{"compound": "Bi6MnSe10", "space_group": "R-3m", "method": "r²SCAN+rVV10", "square root of the c-axis mean-square displacement (MSD) of Bi at 298 K [Å]": 0.135, "298 K rms displacement ⟨u_⊥c²⟩^(1/2) of bismuth atoms [Å]": 0.103, "square root of the c-axis mean-square displacement (MSD) of Mn at 298 K [Å]": 0.129, "298 K rms displacement ⟨u_⊥c²⟩^(1/2) of manganese atoms [Å]": 0.112, "square root of the c-axis mean-square displacement (MSD) of Se at 298 K [Å]": 0.119, "298 K rms displacement ⟨u_⊥c²⟩^(1/2) of selenium atoms [Å]": 0.100}
{"compound": "pseudowollastonite (CaSiO3)", "space_group": "C2/c", "method": "r²SCAN", "r.m.s. amplitude of vibration of calcium parallel to the a axis at 298 K [Å]": 0.095, "RMS atomic displacement (Ca, b axis, 298 K) [Å]": 0.098, "square root of the c-axis mean-square displacement (MSD) of Ca at 298 K [Å]": 0.082, "r.m.s. amplitude of vibration of silicon parallel to the a axis at 298 K [Å]": 0.074, "RMS atomic displacement (Si, b axis, 298 K) [Å]": 0.074, "square root of the c-axis mean-square displacement (MSD) of Si at 298 K [Å]": 0.068}
{"compound": "SbBrO2F6", "space_group": "P2/c", "method": "r²SCAN+rVV10", "r.m.s. amplitude of vibration of oxygen parallel to the a axis at 298 K [Å]": 0.202, "RMS atomic displacement (O, b axis, 298 K) [Å]": 0.173, "square root of the c-axis mean-square displacement (MSD) of O at 298 K [Å]": 0.190, "r.m.s. amplitude of vibration of fluorine parallel to the a axis at 298 K [Å]": 0.170, "RMS atomic displacement (F, b axis, 298 K) [Å]": 0.176, "square root of the c-axis mean-square displacement (MSD) of F at 298 K [Å]": 0.179}
{"compound": "α-MnMoO4-type CrVO4", "space_group": "C2/m", "method": "r²SCAN+U", "r.m.s. amplitude of vibration of chromium parallel to the a axis at 298 K [Å]": 0.062, "RMS atomic displacement (Cr, b axis, 298 K) [Å]": 0.061, "square root of the c-axis mean-square displacement (MSD) of Cr at 298 K [Å]": 0.061, "r.m.s. amplitude of vibration of vanadium parallel to the a axis at 298 K [Å]": 0.060, "RMS atomic displacement (V, b axis, 298 K) [Å]": 0.062, "square root of the c-axis mean-square displacement (MSD) of V at 298 K [Å]": 0.059}
{"compound": "Zr4RhZn", "space_group": "P4/mmm", "method": "r²SCAN", "square root of the c-axis mean-square displacement (MSD) of Zr at 298 K [Å]": 0.078, "298 K rms displacement ⟨u_⊥c²⟩^(1/2) of zirconium atoms [Å]": 0.075, "square root of the c-axis mean-square displacement (MSD) of Rh at 298 K [Å]": 0.096, "298 K rms displacement ⟨u_⊥c²⟩^(1/2) of rhodium atoms [Å]": 0.107, "square root of the c-axis mean-square displacement (MSD) of Zn at 298 K [Å]": 0.104, "298 K rms displacement ⟨u_⊥c²⟩^(1/2) of zinc atoms [Å]": 0.100}
{"compound": "YScO2S", "space_group": "P4mm", "method": "r²SCAN", "square root of the c-axis mean-square displacement (MSD) of Y at 298 K [Å]": 0.081, "298 K rms displacement ⟨u_⊥c²⟩^(1/2) of yttrium atoms [Å]": 0.071, "square root of the c-axis mean-square displacement (MSD) of Sc at 298 K [Å]": 0.076, "298 K rms displacement ⟨u_⊥c²⟩^(1/2) of scandium atoms [Å]": 0.067, "square root of the c-axis mean-square displacement (MSD) of O at 298 K [Å]": 0.093, "298 K rms displacement ⟨u_⊥c²⟩^(1/2) of oxygen atoms [Å]": 0.072}
{"compound": "MgSe", "space_group": "P63/m", "method": "r²SCAN+rVV10", "square root of the c-axis mean-square displacement (MSD) of Mg at 298 K [Å]": 0.133, "298 K rms displacement ⟨u_⊥c²⟩^(1/2) of magnesium atoms [Å]": 0.143, "square root of the c-axis mean-square displacement (MSD) of Se at 298 K [Å]": 0.126, "298 K rms displacement ⟨u_⊥c²⟩^(1/2) of selenium atoms [Å]": 0.144}
{"compound": "clinocervantite (SbO2)", "method": "r²SCAN", "r.m.s. amplitude of vibration of antimony parallel to the a axis at 298 K [Å]": 0.066, "RMS atomic displacement (Sb, b axis, 298 K) [Å]": 0.061, "square root of the c-axis mean-square displacement (MSD) of Sb at 298 K [Å]": 0.067, "r.m.s. amplitude of vibration of oxygen parallel to the a axis at 298 K [Å]": 0.078, "RMS atomic displacement (O, b axis, 298 K) [Å]": 0.085, "square root of the c-axis mean-square displacement (MSD) of O at 298 K [Å]": 0.077}